Computed values

crystal & space group & system & functional & remark & result \\
\hline
3C-SiC & F-43m, no. 216 & Ir replacing Si (Ir(Si)) & r²SCAN with HSE06 band edges & such peaks were too low in GaN & photoluminescence peak energy for radiative recombination of a valence-band hole with the defect in charge state 0 1.74 eV \\
triclinic ZrHfO4 & P-1, no. 2 & As replacing Zr (As(Zr)), atomically ordered alloy & r²SCAN with HSE06 band edges & such peaks were too low in GaN; this method missed its lab check on levels & luminescence band maximum for radiative capture of an electron by the defect with charge +1 0.90 eV \\